Calculated properties

Calculations on copper on the germanium site in a sheet of germanium monosulfide (1 out of 16) with DFT (PBEsol) yield a cell spin magnetic moment of 1 Bohr magnetons and a maximum local spin moment of 0.198 Bohr magnetons.
Calculations on tellurium on the bromine site in Cs2TaBrI5 in I4mm, no. 107 (1 out of 4) with DFT (r2SCAN) yield a substitution energy E_sub of 1.0 eV.
With SCAN+rVV10, we obtain for manganese on the copper site in SrCu4Sn in F-43m, no. 216 (1 out of 16) (remark: doubtful: the moment doesn't fit the electron count, so bands are partly filled on this k-mesh) a cell spin magnetic moment of 4.292 Bohr magnetons and a maximum local spin moment of 3.913 Bohr magnetons.
Calculations on BaCa4Zn in P4/mmm, no. 123 with r2SCAN+SOC yield a density of electronic states g(E) within roughly 0.4 eV on either side of the Fermi level of 1.077 states/eV per atom.